Computed values

cubic ZrCoBi in F-43m by r2SCAN meta-GGA -> density 10.09 g/cm³, energy above competing phases -94 meV/atom, cohesive energy 4.65 eV/atom